First-principles data

Compound  Space group  Case  Theory  Workfunction [eV]
MgPd5Te  P4/mmm  (113) surface  PBEsol  4.7